Within r²SCAN, an YRh2(100) slab in Fd-3m is found to have an E_vac − EF of 3.6 eV.
a MgNi4Th6N11(001) slab in Immm was studied in r²SCAN+rVV10, where its E_vac − EF equals 3.4 eV.
The (10-17) surface of Sc2GeSe in R-3m was studied in r²SCAN, where its E_vac − EF equals 4.3 eV.
Within r²SCAN, the (101) surface of Ni5Be6 in Immm (no spin) is found to have an E_vac − EF of 4.5 eV.
Within r²SCAN, a Mg8Hg4Ti8O11(0001) slab in P-3m1 is found to have an E_vac − EF of 4.3 eV.
Within r²SCAN, a La3CAs(001) slab in Pnma is found to have an E_vac − EF of 2.6 eV.
Within r²SCAN, a ThPt12(110) slab in Immm is found to have an E_vac − EF of 5.7 eV.
Within r²SCAN, the (211) surface of NaLa4Rh6Ga6 in Im-3m is found to have an E_vac − EF of 3.5 eV.
Within r²SCAN+rVV10, the (0001) surface of Y2Al2Si2As in R-3m is found to have an E_vac − EF of 4.1 eV.
Within r²SCAN, a Ti2Be3Ga(11-20) slab in P63/mmc is found to have an E_vac − EF of 4.7 eV.
The (01-15) surface of LuHf2N2 in R-3m was studied in r²SCAN, where its E_vac − EF equals 3.4 eV.
a Sc3Hf2Si3(10-12) slab in P63/mcm was studied in r²SCAN, where its E_vac − EF equals 3.9 eV.
The (0001) surface of Na5Bi6Te12 in P-3m1 was studied in r²SCAN+rVV10, where its E_vac − EF equals 5.8 eV.
Within r²SCAN+rVV10, a NiAs-type rhodium monotelluride(10-11) slab is found to have an E_vac − EF of 4.7 eV.
a Rh3Bi4(31-1) slab in C2/m was studied in r²SCAN, where its E_vac − EF equals 4.2 eV.
an ordered Ta0.75Nb0.25Re(103) slab in I4/mmm was studied in r²SCAN, where its E_vac − EF equals 4.0 eV.